Calculated properties

Q: What does r²SCAN+rVV10 give for a Si atom (in Cl5Si2; bonded to 3 Cl and Si) of the adsorbed product of the step Si-H* + Si2Cl6 → Si-Si(SiCl3)Cl2* + HCl (SiCl3 = trichlorosilyl) on Si0.5Ge0.5(100)-(2×1), with one H on each dimer atom (coverage 0.82 per nm²) (remark: one random arrangement of the alloy; the product may have lower forms)?
A: The shortest bond length Si-Cl is 2.03 Å, the longest bond length Si-Cl is 2.05 Å, the bond length Si-Si is 2.33 Å and the height above the adsorbate-free surface's top heavy atom is 3.8 Å.